Calculated properties

| crystal | symmetry | case | theory | remark | surface energy [J m-2] |
|---|---|---|---|---|---|
| SnBi | #119 | (100) surface, 18.6 Å thick film | PET-OMAD-S (machine-learned potential) | - | 0.30 |
| diaspore-type ScHO$_2$ | - | (010) surface, 6.5 Å thick film | DFT (PBE) | - | 1.14 |
| ThAl2 | P6/mmm | (11-20) surface, 4.4 Å film | SevenNet-l3i5 (machine-learned potential) | - | 1.26 |
| CrWB$_2$ | #38 | (010) surface, 4.5 Å thick film | rVV10 | doubtful: it includes the strain energy of another functional's geometry | 4.06 |
| TiAg | #129 | (100) surface, 7.1 Å thick film | DFT-LDA | - | 1.99 |
| fluorite-type CoSi2 | Fm-3m | (111) surface, 15.5 Å film | DFT (PBE) | - | 1.45 |
| Ni$_3$Bi$_4$ | #12 | (001) surface, 10.9 Å thick film | r2SCAN+rVV10 | doubtful: it includes the strain energy of another functional's geometry | 0.44 |
| TaNbN | #129 | (100) surface, 4.7 Å thick film | DFT-LDA | doubtful: it includes the strain energy of another functional's geometry | 3.07 |
| Mg$_3$STe$_2$ | #164 | (11-20) surface, 8.0 Å thick film | PET-OMat-S (machine-learned potential) | - | 0.37 |
| MnP-type palladium monosilicide | - | (010) surface, 6.8 Å thick film | PET-OMat-S (machine-learned potential) | - | 1.20 |
| ε-Ti2N | P42/mnm | (001) surface, 7.5 Å film | rVV10 | - | 2.87 |
| Pd$_4$Se | #114 | (001) surface, 8.5 Å thick film | DFT (PBEsol) | - | 1.42 |
| CoFe | #187 | (11-20) surface, 7.4 Å thick film | DFT-LDA | doubtful: it includes the strain energy of another functional's geometry | 4.06 |
| GeSiCSn | #160 | (11-20) surface, 5.6 Å thick film | SevenNet-0 (machine-learned potential) | - | 0.68 |
| PbSnSSe | R3m | (11-20) surface, 12.8 Å film | DFT (PBE) | - | 0.20 |
| rock-salt InSe | Fm-3m | (110) surface, 8.4 Å film | DFT-LDA | doubtful: it includes the strain energy of another functional's geometry | 0.45 |